Computed values

Within r2SCAN+rVV10, IrPt2NiSi2 in R-3m (at a pressure of 8 GPa) is found to have a DOS within ~0.2 eV of EF of 0.610 states/eV per atom.
Ag4AsF in R-3m was studied in r2SCAN, where its DOS within ~0.2 eV of EF equals 0.158 states/eV per atom.
fcc Ag (at a pressure of 3 GPa) was studied in PW91, where its DOS within ~0.2 eV of EF equals 0.253 states/eV per atom and its ⟨vF⟩ equals 14.61 10⁵ m/s.
SrAl2PbO6 in P4/mmm was studied in PBE, where its DOS within ~0.2 eV of EF equals 0.534 states/eV per atom.
LaPd2Sb2 in P4/nmm (+0.5% biaxial strain in the (100) plane) was studied in PBEsol, where its DOS within ~0.2 eV of EF equals 0.373 states/eV per atom, its strain energy equals 0.341 meV atom⁻¹ and its average of the two in-plane principal stresses (tension taken as positive) equals 0.479 GPa.
Within r2SCAN, MoReS2Se2 in P-6m2 is found to have a DOS within ~0.2 eV of EF of 0.381 states/eV per atom.
Ru in Fm-3m was studied in optB86b-vdW, where its DOS within ~0.2 eV of EF equals 1.080 states/eV per atom, its ⟨vF⟩ equals 6.827 10⁵ m/s, its Hill shear modulus equals 189.3 GPa, its Young's modulus (Voigt–Reuss–Hill average) equals 476.3 GPa, its elastic modulus C11 equals 494.4 GPa and its elastic modulus C12 equals 244.4 GPa. In the lab, Ru (P63/mmc) shows a Young's modulus of 430 GPa. In the lab, Ru (hcp, P63/mmc) shows a shear modulus of 173 GPa.
EuGa2Al2 in I4/mmm was studied in PBE (remark: doubtful), where its DOS within ~0.2 eV of EF equals 0.463 states/eV per atom and its spin polarization near the Fermi level equals 34.95 %.
Within PBEsol, RuCoSi2 in P2_1 (+1.2% shear deformation between [010] and [100]) is found to have a DOS within ~0.2 eV of EF of 0.602 states/eV per atom, a spin polarization near the Fermi level of -12.36 %, a largest on-site spin moment of 0.555 Bohr magnetons, a strain energy of 0.636 meV atom⁻¹ and a shearing stress of 1.398 GPa.
TiAlN2 in Pmmn was studied in PBEsol, where its DOS within ~0.2 eV of EF equals 0.261 states/eV per atom.
La2CF in R-3m was studied in r2SCAN, where its DOS within ~0.2 eV of EF equals 0.346 states/eV per atom and its ⟨vF⟩ equals 5.905 10⁵ m/s.
MgAl2CGe in P3m1 was studied in WC, where its DOS within ~0.2 eV of EF equals 0.165 states/eV per atom.